Simulation summary

r2SCAN meta-GGA run on Pd4TaV (C2/m) finished: net magnetic moment = 0.00 μB per atom
r2SCAN meta-GGA run on Sr2CuNpO6 (C2/m) finished: net magnetic moment = 0.00 μB per atom